DFT results

ordered ZnS₀.₅Te₀.₅ (space group #160) was studied in r2SCAN, where its volume per atom equals 23.9 Å³ per atom.
Within PBEsol, BaCd₂C₃N₆ (space group #12) is found to have a computed electronic band gap of 2.46 eV.